[HSE06 ΔSCF] model 4 of SiO2 on polar 4H-SiC surfaces, Si atom (bonded to 4 O at 1.61 to 1.64 Å; 4.2 Å from the defect's centre; 2.5 Å into the amorphous SiO2 from the interface at the Si face (0001) of 4H-SiC) at a regular C-C bond with added F (charge +1; 0.2 Å into the 4H-SiC from the interface at the Si face (0001) of 4H-SiC) in a stack (remark: atoms' shifts narrowly missed their lab check; one small model of the interface; the passivant doesn't stay bonded at the defect; a bond of the stack has broken; the named bond stays whole, and another breaks; the frozen core made Si's shifts 12% too large in test molecules): Si 2p BE shift vs. the same atom without the defect = 0.29 eV